Computed values

PBEsol0 gives orthorhombic Al4AsP2Sb in Pmm2, orthorhombic (remark: doubtful: it includes the strain energy of another functional's geometry) a mixing energy relative to Al4As3Sb and Al4P3Sb in the Pmm2 structure of 7.383 meV atom⁻¹.